First-principles data

Sr-Mg-Al compound SrMgAl3 in I-4m2 | HSE06 | C33: 111.2 GPa | C44: 48.17 GPa | Hill-averaged Poisson ratio: 0.192 | isotropic aggregate VP: 6.160 km s⁻¹ | polycrystalline transverse sound velocity: 3.804 km s⁻¹ | Debye temperature (elastic): 435.7 K